[r2SCAN+rVV10] CsFeUSe3 [Cmcm]: net magnetic moment = 0.17 μB/atom
[r2SCAN] CuY8Zn2 [No. 12]: formation energy = -0.14 eV/atom
[r2SCAN] NOSe2Sm3 [No. 12]: electron density of states mass = 1.7 m_e, effective density of conduction states at 300 K = 5.4e+19 per cm³, distance to the next conduction band = 0.11 eV, hole mass = 1.5 m_e, hole density of states mass = 2.6 m_e, effective density of valence states at 300 K = 1e+20 per cm³
[r2SCAN] Mg2In3Sn2 [P-1]: elastic constant (C45) = -0.1 GPa, elastic constant (C46) = 0.1 GPa, elastic constant (C56) = 1.0 GPa